AlN [P63mc], (0001) surface, wurtzite structure, 19.9 Å slab, relaxed in the 1×1 cell, cut between atomic planes 1.90 Å apart, with Al outermost on one side and N on the other | DFT-r2SCAN (remark: may depend on the slab's thickness; on a k-mesh that may miss the band edges) | theoretical band gap of the slab (with its surface states): 0.00 eV
bilayer of a-SiO2 on top of a-InGaZnO4, Zn atom (bonded to 4 O at 1.93 to 2.18 Å; 5.1 Å from the defect's centre; 2.1 Å into the amorphous SiO2 from the interface) at an O vacancy with added H (charge +3; 3.0 Å into the amorphous InGaZnO4 from the interface) in a stack | DFT-HSE06 (remark: one small model of the interface; includes a wider rearrangement of the stack; an unsure alignment; atoms move off their sites; the passivant doesn't stay bonded at the defect) | intrinsic-atomic-orbital (IAO) charge of Zn (ground state): 1.55 e
HfO2 [Pca21], La on Hf's site next to a vacancy of O, charge 0, spin 1/2, on the O site with 3 Hf at a mean 2.10 Å, about C1 symmetry, nucleus: Hf with 6 O at 2.04 to 2.20 Å, with the most spin | r2SCAN on HSE06 geometries (remark: hardly checked against measurements for such a metal; the electron may be partly the host's own; the orbital term is left out, and may be large; the isotropic part lacks core polarization) | isotropic ¹⁷⁷Hf hyperfine coupling a: 168 MHz | axial ¹⁷⁷Hf hyperfine coupling b (A∥ = a + 2b): 11.3 MHz
InAlP2 (P-4m2) at a substitutional Zn doping level of 1.4×10²¹/cm³ (12.5% of Al positions), ordered alloy, periodic array of neutral dopants, at the undoped r2SCAN lattice, no spin-orbit coupling | DFT-r2SCAN (remark: the same calculation in HSE06 missed its lab check) | optical effective mass of the holes: 0.674 m_e | unscreened plasma energy: 1.67 eV